compound, system, method, result
intermediate in the aqueous cleavage of the Si-N bond of SiH3-NHSiH3 (a cluster model of hydrogen-rich nitride or polysilazane) by HF, "3 further explicit waters, etchant at 1 mol/L, associative path; at this point: adduct", B3LYP-D4/C-PCM, Si–N_LG distance (LG: leaving group) 2.111 Å; new Si–F bond length 1.746 Å; entering group–reaction centre–leaving group bond angle 178 deg
third transition state in the aqueous cleavage of the Si-N bond of Si(NH2)3-NHSiH3 (a cluster model of silicon nitride) by HF2⁻ with NH4⁺, "3 further explicit waters, etchant at 1 mol/L, its parts already together, associative path; at this point: H transfer", B3LYP-D4/C-PCM, Si–N_LG distance (LG: leaving group) 2.029 Å; magnitude of the imaginary vibrational frequency 1092 cm⁻¹